gas-phase reaction BCl2(OiPr) → BHCl2 + Me2CO; transition-state theory on ωB97M(2)//PBE0-D3(BJ) (remark: not checked against measurements); log10 of the high-pressure rate constant in s⁻¹ (200 °C): -10.2; log10 of the high-pressure rate constant in s⁻¹ (300 °C): -6.1; log10 of the high-pressure rate constant in s⁻¹ (400 °C): -3.2
gas-phase reaction SiH3(OEt) → SiH4 + MeCHO; transition-state theory on PBE0-D3(BJ) (remark: not checked against measurements); log10 of the high-pressure rate constant in s⁻¹ (200 °C): -17.9; log10 of the high-pressure rate constant in s⁻¹ (300 °C): -12.5; log10 of the high-pressure rate constant in s⁻¹ (400 °C): -8.6
gas-phase reaction ZrCl3(NEtMe) → ZrCl3(NHMe) + C2H4; transition-state theory on PBE0-D3(BJ) (remark: not checked against measurements); log10 of the high-pressure rate constant in s⁻¹ (200 °C): -20.3; log10 of the high-pressure rate constant in s⁻¹ (300 °C): -14.3; log10 of the high-pressure rate constant in s⁻¹ (400 °C): -10.1
gas-phase reaction Zn(iPr)2 → ZnH(iPr) + propene; transition-state theory on ωB97M(2)//PBE0-D3(BJ) (remark: not checked against measurements); log10 of the high-pressure rate constant in s⁻¹ (200 °C): -7.8; log10 of the high-pressure rate constant in s⁻¹ (300 °C): -4.1; log10 of the high-pressure rate constant in s⁻¹ (400 °C): -1.5
gas-phase reaction BMe2(NHtBu) → BMe2(NH2) + Me2C=CH2; transition-state theory on PBE0-D3(BJ) (remark: not checked against measurements); log10 of the high-pressure rate constant in s⁻¹ (200 °C): -22.1; log10 of the high-pressure rate constant in s⁻¹ (300 °C): -15.8; log10 of the high-pressure rate constant in s⁻¹ (400 °C): -11.3
gas-phase reaction Pb(OtBu)4 → Pb(OH)(OtBu)3 + Me2C=CH2; transition-state theory on r2SCAN-D4//ωB97M-V (remark: not checked against measurements); log10 of the high-pressure rate constant in s⁻¹ (200 °C): -8.7; log10 of the high-pressure rate constant in s⁻¹ (300 °C): -4.6; log10 of the high-pressure rate constant in s⁻¹ (400 °C): -1.7
gas-phase reaction InMe2(nPr) → InHMe2 + propene; transition-state theory on PBE0-D3(BJ) (remark: not checked against measurements); log10 of the high-pressure rate constant in s⁻¹ (200 °C): -3.1; log10 of the high-pressure rate constant in s⁻¹ (300 °C): -0.3; log10 of the high-pressure rate constant in s⁻¹ (400 °C): 1.7
the gas-phase reaction PH2(NiPr2) → PH + HNiPr2; transition-state theory on ωB97M(2)//PBE0-D3(BJ) (remark: not checked against measurements; the products need a change of spin); log10 of the high-pressure rate constant in s⁻¹ (200 °C): -10.6; log10 of the high-pressure rate constant in s⁻¹ (300 °C): -6.4; log10 of the high-pressure rate constant in s⁻¹ (400 °C): -3.4
gas-phase reaction In(tBu)3 → InH(tBu)2 + Me2C=CH2; transition-state theory on PBE0-D3(BJ) (remark: not checked against measurements); log10 of the high-pressure rate constant in s⁻¹ (200 °C): -3.5; log10 of the high-pressure rate constant in s⁻¹ (300 °C): -0.6; log10 of the high-pressure rate constant in s⁻¹ (400 °C): 1.5
gas-phase reaction Mo(OEt)4 → MoH(OEt)3 + MeCHO; transition-state theory on ωB97M-V (remark: not checked against measurements); log10 of the high-pressure rate constant in s⁻¹ (200 °C): -0.8; log10 of the high-pressure rate constant in s⁻¹ (300 °C): 1.6; log10 of the high-pressure rate constant in s⁻¹ (400 °C): 3.4
gas-phase reaction Be(NEtMe)2 → BeH(NEtMe) + MeN=CHMe; transition-state theory on CCSD(T)//PBE0-D3(BJ) (remark: not checked against measurements; the saddle lies below the separated products); log10 of the high-pressure rate constant in s⁻¹ (200 °C): -4.8; log10 of the high-pressure rate constant in s⁻¹ (300 °C): -1.6; log10 of the high-pressure rate constant in s⁻¹ (400 °C): 0.6
gas-phase reaction GeMe3(tBu) → GeHMe3 + Me2C=CH2; transition-state theory on ωB97M-V//PBE0-D3(BJ) (remark: not checked against measurements); log10 of the high-pressure rate constant in s⁻¹ (200 °C): -30.6; log10 of the high-pressure rate constant in s⁻¹ (300 °C): -22.8; log10 of the high-pressure rate constant in s⁻¹ (400 °C): -17.3
gas-phase reaction Y(iBu)3 → YH(iBu)2 + Me2C=CH2; transition-state theory on ωB97M-V//PBE0-D3(BJ) (remark: not checked against measurements; the saddle lies below the separated products); log10 of the high-pressure rate constant in s⁻¹ (200 °C): 6.3; log10 of the high-pressure rate constant in s⁻¹ (300 °C): 7.6; log10 of the high-pressure rate constant in s⁻¹ (400 °C): 8.4
gas-phase reaction Ti(NMe2)3(O2CH) → TiH(NMe2)3 + CO2; transition-state theory on PBE0-D3(BJ) (remark: not checked against measurements); log10 of the high-pressure rate constant in s⁻¹ (200 °C): -5.4; log10 of the high-pressure rate constant in s⁻¹ (300 °C): -2.1; log10 of the high-pressure rate constant in s⁻¹ (400 °C): 0.2
the gas-phase reaction PH2(OiPr) → PH3 + Me2CO; transition-state theory on ωB97M(2)//PBE0-D3(BJ) (remark: not checked against measurements); log10 of the high-pressure rate constant in s⁻¹ (200 °C): -21.4; log10 of the high-pressure rate constant in s⁻¹ (300 °C): -15.3; log10 of the high-pressure rate constant in s⁻¹ (400 °C): -11.1
the gas-phase reaction SiMe3(NHtBu) → SiMe3(NH2) + Me2C=CH2; transition-state theory on ωB97M-V//PBE0-D3(BJ) (remark: not checked against measurements); log10 of the high-pressure rate constant in s⁻¹ (200 °C): -19.3; log10 of the high-pressure rate constant in s⁻¹ (300 °C): -13.6; log10 of the high-pressure rate constant in s⁻¹ (400 °C): -9.6